DFT results

Task: estimate the LDA result for GaAlPAs (R3m) ((2,2) superlattice) (remark: doubtful: it includes the strain energy of another functional's geometry).
Answer: ΔHf -0.43 eV/atom